First-principles data

With r2SCAN, we obtain for TiPt<sub>6</sub>Pd (P4/mmm) (biaxially strained by -1% in the (001) plane) a (001) out-of-plane strain of 1.214 %. With r2SCAN, we obtain for YLiS2 (P2/m) a volume of 22.2 Å³/atom. Calculations on InNi2Si2 (I4/mmm) with HSE06 yield a mean density of states in a window of roughly ±0.2 eV centred on E<sub>F</sub> of 0.339 states/eV per atom. Calculations on LiF (I4/mmm) with vdW-DF3-opt2 yield a wavenumber of the lowest-lying optical phonon at the Brillouin zone centre (negative if imaginary) of 174.4 cm⁻¹. Calculations on LiCoBr<sub>4</sub> (I-4) with PBEsol yield a volume of 28.7 Å³/atom. Calculations on Sr2AuGa3 (P-6m2) with r2SCAN yield a bulk resistivity at room temperature of 39.2 micro-ohm cm. With r²SCAN0, we obtain for Ga3AlP2N2 (Amm2) a theoretical smallest direct gap of 1.329 eV. Calculations on SrPbCu<sub>2</sub>O<sub>2</sub>Se<sub>2</sub> (P3m1) with r²SCAN+rVV10 yield a volume of 19.4 Å³/atom. With PBEsol, we obtain for ordered Ba<sub>0.375</sub>Sr<sub>0.625</sub>Sn<sub>2</sub> (Pm) a unit cell dimension a of 9.190 Å, a b lattice parameter of 7.092 Å, a lattice parameter c of 11.62 Å, a ρ of 6.028 g/cc, an average nearest-neighbor distance of 3.107 Å and a conventional unit cell angle β of 90.70 degrees. Calculations on TaRu<sub>5</sub> (Cmmm) with PBEsol yield a volume of 14.1 Å³/atom. Calculations on Li<sub>4</sub>CuBr<sub>5</sub> (R3m) with r2SCAN yield a wavenumber of the lowest-lying optical phonon at the Brillouin zone centre (negative if imaginary) of 22.80 cm⁻¹, an average high-frequency dielectric constant of 3.027, a static refractive index n(0) averaged over directions of 1.740 and a signed birefringence (n<sub>ε</sub> − n<sub>ω</sub>) of -0.048. With r²SCAN+rVV10, we obtain for InSBr (P3m1) a volume of 26.1 Å³/atom. With PET-MAD-S 1.6+D3(BJ) (machine-learned potential), we obtain for SrIn<sub>2</sub>S<sub>2</sub>Se<sub>2</sub> (Cccm) a formation energy from the elements of -1.29 eV/atom. Calculations on MoZnB<sub>4</sub> (Immm) with HSE06 yield a mean density of states in a window of roughly ±0.2 eV centred on E<sub>F</sub> of 0.234 states/eV per atom. Calculations on Rb2Mg2PAs (P4mm) with PBEsol yield an electron effective mass of 0.15 m_e. With PBEsol, we obtain for Pb3HgSTe3 (R3m) (remark: doubtful: the cell is unstable against strain in DFT) an elastic stiffness constant C<sub>11</sub> of 63.34 GPa, an elastic stiffness constant C<sub>12</sub> of 51.34 GPa, an elastic stiffness constant C<sub>13</sub> of 41.09 GPa, an elastic stiffness constant C<sub>33</sub> of 65.56 GPa and an elastic stiffness constant C<sub>44</sub> of -11.30 GPa.